Calculated properties

Calculations on a lone O ad-atom directly on InP(110), with no layer in between with r2SCAN+rVV10 (remark: this method missed its lab check on barriers) yield an E_a for hopping along the second-fastest diffusion direction of 2.220 eV.
With HSE06//r2SCAN+rVV10, we obtain for a lone H ad-atom directly on GaN(10-10), with no layer in between (remark: the same calculation in r2SCAN+rVV10 missed its lab check on barriers; the saddle lies beneath the surface) an E_a for hopping along the second-fastest diffusion direction of 2.350 eV.